Compound; Case; Theory; Remark; +1/0 CTL referenced to the 4H-SiC VBM [eV]
C dangling bond (backed by three Si) with added SH near the interface of SiO2 on the polar faces of 4H-SiC; 0.9 Å into the 4H-SiC from interface 2, the C face, (000-1), of 4H-SiC against SiO2; HISS; "one site in one model; a lower structure may be missing; the same calculation in HSE06 missed its lab check"; 0.57